First-principles data

Mo₂Ru₄AgAl (R-3m) was studied in MACE-MPA-0 (machine-learned potential), where its compression modulus equals 261 GPa.